Simulation summary

MACE-MPA-0 (machine-learned potential) run on rhombohedral Rb2InBiI6 (R3) finished: lowest zone-centre optic mode frequency (negative when imaginary) = 20.37 cm-1
DFT (PBEsol) run on monoclinic Mg2CdZnO4 (Pm), +0.8% uniaxial strain along [100] finished: lowest zone-centre optic mode frequency (negative when imaginary) = 72.23 cm-1, mean clamped-ion dielectric constant = 4.072, static refractive index n(0) averaged over directions = 2.018
MACE-MPA-0 (machine-learned potential) run on tetragonal La2PAs (P4/mmm) finished: lowest zone-centre optic mode frequency (negative when imaginary) = 75.28 cm-1
SevenNet-0 (machine-learned potential) run on monoclinic MnFePd3Ni3 (C2/m) finished: lowest zone-centre optic mode frequency (negative when imaginary) = 33.04 cm-1
MACE-MPA-0 (machine-learned potential) run on hexagonal PbSiTeO6 (P-6c2) finished: lowest zone-centre optic mode frequency (negative when imaginary) = 55.30 cm-1
PET-OMAD-S (machine-learned potential) run on tetragonal Au4Ge (I4/m) finished: lowest zone-centre optic mode frequency (negative when imaginary) = 55.48 cm-1
PET-OMAD-S (machine-learned potential) run on Sr10N4SeS3 (P1) finished: lowest zone-centre optic mode frequency (negative when imaginary) = 48.76 cm-1
MACE-MPA-0 (machine-learned potential) run on tetragonal ZrAu8 (I4/mmm) finished: lowest zone-centre optic mode frequency (negative when imaginary) = 47.25 cm-1
PET-MAD-S 1.6 (machine-learned potential) run on tetragonal HfPd9Si2 (P4/mmm) finished: lowest zone-centre optic mode frequency (negative when imaginary) = 24.13 cm-1
PET-OMat-S+D3(BJ) (machine-learned potential) run on orthorhombic mercuric oxide finished: lowest zone-centre optic mode frequency (negative when imaginary) = 40.33 cm-1
HSE06 hybrid DFT run on cubic MnIrCoPb (F-43m) finished: lowest zone-centre optic mode frequency (negative when imaginary) = 133.7 cm-1
r²SCAN+D3(BJ) run on C18H10F3NO6S4 (P-1), at 2 GPa (remark: doubtful: the cell isn't fully relaxed) finished: lowest zone-centre optic mode frequency (negative when imaginary) = 20.39 cm-1
SevenNet-l3i5 (machine-learned potential) run on indium monoselenide, sheet finished: lowest zone-centre optic mode frequency (negative when imaginary) = 30.69 cm-1
SevenNet-0 (machine-learned potential) run on Cu2HgSiSeTe3 (Cm) finished: lowest zone-centre optic mode frequency (negative when imaginary) = 31.90 cm-1
DFT (PBEsol) run on MgIn2 (I4/mmm), +3% uniaxial strain along [110] finished: lowest zone-centre optic mode frequency (negative when imaginary) = 41.73 cm-1
MACE-MPA-0 (machine-learned potential) run on cubic V4Fe7RhSi4 (P-43m) finished: lowest zone-centre optic mode frequency (negative when imaginary) = 134.2 cm-1
PET-OMat-S (machine-learned potential) run on cubic ScAuPd4 (F-43m) finished: lowest zone-centre optic mode frequency (negative when imaginary) = -41.49 cm-1
EAM (force field) run on Fe2Co5 (Immm) finished: lowest zone-centre optic mode frequency (negative when imaginary) = 48.69 cm-1
PET-OMat-S (machine-learned potential) run on trigonal ErAlSi2 (P-3m1) finished: lowest zone-centre optic mode frequency (negative when imaginary) = 73.08 cm-1
r2SCAN meta-GGA run on orthorhombic Y2OsNiGe4 (Amm2) finished: lowest zone-centre optic mode frequency (negative when imaginary) = 39.00 cm-1
r2SCAN meta-GGA run on Cu2NiSn (P4/mmm), -4.5% uniaxial strain along [110], other dimensions held finished: lowest zone-centre optic mode frequency (negative when imaginary) = 128.0 cm-1
PET-OMat-S (machine-learned potential) run on cubic HfMnIrRh (F-43m) finished: lowest zone-centre optic mode frequency (negative when imaginary) = 138.9 cm-1
DFT (PBEsol) run on orthorhombic CrOs3 (Pmmn) finished: lowest zone-centre optic mode frequency (negative when imaginary) = 118.2 cm-1
DFT (PBEsol) run on trigonal In5AlP4Sb2 (P3m1) finished: lowest zone-centre optic mode frequency (negative when imaginary) = 24.58 cm-1